the reaction Cu(hfac)(vtms)* → Cu(vtms)* + hfac* on Al-terminated θ-CuAl2(001), hfac: hexafluoroacetylacetonate, vtms: vinyltrimethylsilane, SiC5H12 / rev-vdW-DF2 (remark: the barrier may be too low, as DFT didn't follow the whole path; it probably has a faster way to split) / breaking Cu-O bond distance at the TS: 2.53 angstrom / imaginary frequency of the transition state (magnitude, rigid slab): 41 cm⁻¹ / q_Bader(ads) at the TS: -2.74 e / zero-point energy correction to the forward activation energy: -0.02 eV